Computed values

r2SCAN+rVV10 predicts that GaAlBiSb [Cc, No. 9] has a hole eff. mass (directional harmonic avg.) of 0.048 m0 and an E_mix (ref. GaAlBi2 and GaAlSb2, both I-42d) of 3.689 meV per atom.